Calculated properties

When a near-interfacial Si DB (back bonds to 2 O and 1 Si) in the SiO2/Si0.75Ge0.25(110) structure with Si0.75Ge0.25 constrained in-plane to the Si lattice (1.4 Å into the amorphous SiO2 from interface 1, total charge 0, reaction: Si-H + HCl → Si-Cl + H2) is calculated with r²SCAN (remark: one path at one site in one model; the products have a lower arrangement; not checked against measurements), the final-state energy EFS measured from the neutral passivated site and gas-phase HCl at infinite separation is -0.04 eV.